| crystal | space group | case | functional | remark | result |
|---|---|---|---|---|---|
| Bi2 Br2 Sr3 | P4/nmm | - | r²SCAN+rVV10 | - | ΔHf -1.5 eV per atom |
| Al4 Cu1 | I4/mmm | - | r2SCAN | - | energy width of the hyperbolic regime 0.00 eV; chroma in the L*a*b* color space 3; lightness in CIE L*a*b* colour space 92; a* (CIE 1976 L*a*b*) -1; b* component in CIE L*a*b* color space -3; lowest of the three principal plasma energies 8.25 eV |
| B3 Ta1 W2 | Cmcm | - | r²SCAN+D4 | - | cell volume per atom 11 Å³/atom |
| Nb1 Si1 | Cmcm | - | r2SCAN | - | ΔHf -0.6 eV per atom |
| La5NdAl6O18 | P321 | - | r2SCAN | 4f moments left out | magnetic moment per atom 0.0 Bohr magnetons per atom |
| BeAl2SiN4 | I-42m | (102) surface | r2SCAN | - | VBM depth below vacuum 5.3 eV |
| Na1 O2 Ta1 | P63/mmc | (10-10) surface plane | r2SCAN | - | γ_surf 1.7 J m-2 |
| Co3Si7 | Im-3m | - | r2SCAN | - | ΔHf -0.2 eV per atom |
| Cl3 Cs1 Ga1 | Fm-3m | - | r²SCAN+rVV10 | - | cell volume per atom 28 Å³/atom |
| As1 Lu2 Te1 | R-3m | - | r²SCAN+rVV10 | - | a-axis plasma frequency 4.69 eV; plasma frequency along the b axis 4.69 eV; plasma frequency along the c axis 3.24 eV; largest principal plasma frequency 4.69 eV |
| O9 Ta2 V4 | P-3c1 | - | r²SCAN+U, from the elastic constants | - | longitudinal sound velocity vl (polycrystalline average) 6.17 km/s; polycrystalline transverse sound velocity 3.14 km/s; Debye temperature (TD) derived from the elastic tensor 468 K |
| HgZn3S4 | P-43m | - | HSE06 | - | computed band gap 2.4 eV |
| Ba2NbO4 | P4/mmm | - | r2SCAN | - | cell volume per atom 16 Å³/atom |
| Ac2 Be1 O4 | P21/c | - | r2SCAN | - | G 56 GPa; Young's modulus 145 GPa |
| LiBe | Fd-3m | - | r2SCAN | - | ΔHf 0.2 eV per atom |
| Ca1 Mn2 O8 Sr3 | P4mm | - | r²SCAN+U | - | ΔHf -2.7 eV per atom |
| sodium magnesium hydride | Pnma | - | HSE06+D3 | - | computed band gap 5.2 eV |
| In1 Li1 Mg2 Sb4 | Pc | - | r2SCAN | - | bulk elastic modulus 36 GPa |
| Si1 Te8 W4 | F-43m | - | HSE06 | - | computed band gap 0.0 eV |
| Sr2SiS4 | Fddd | - | r²SCAN+rVV10 | - | magnetic moment per atom 0.0 Bohr magnetons per atom |
| WC-type molybdenum monophosphide | - | (20-21) surface plane | r2SCAN | - | γ_surf 2.3 J m-2 |
| Ge3 In1 Li1 | I-4 | - | r²SCAN+rVV10 | - | ΔHf -0.1 eV per atom |
| S3 Si1 Zn1 | C2221 | - | r²SCAN+rVV10 | - | magnetic moment per atom 0.0 Bohr magnetons per atom |
| Be15 Cu2 Ti2 | R-3m | - | anisotropic Eliashberg theory in r²SCAN | - | Tc (anisotropic Eliashberg, r2SCAN) 0.0 K |